Calculated properties

Formula; Symmetry; System; Method; Volume [Å3/atom]
ordered W0.5Mo0.5O3; R3m; P = 6 GPa; HSE06; 13.4
PbS2; Pnnm; -; r2SCAN; 28.1
K2TeBr4; I4/mmm; -; BEEF-vdW; 39.0
Ti4AgZn; P4/mmm; -; r2SCAN+D3(BJ); 16.2
Nb2Pt3; Immm; -; AM05; 15.7
CdGa4Bi4Te; R3m; +3% biaxial strain parallel to (11-20); r2SCAN; 34.0
SrPb2Te3; Immm; -; r2SCAN+rVV10+SOC; 35.2
TlTeS; P1; +2.25% biaxial strain parallel to (001); rev-vdW-DF2; 31.3